DFT results

Crystal & Symmetry & Case & Method & Remark & Calculated largest spacing between adjacent energy levels near the Fermi level [eV] & Calculated energy gap between occupied and unoccupied states [eV] \\
\hline
Ca$_3$MnNiO$_6$ & R$\bar{3}$c, #167 & neutral interstitial O, 44-atom cell & r2SCAN+rVV10 & not the ground state & 1.755 & 1.755 \\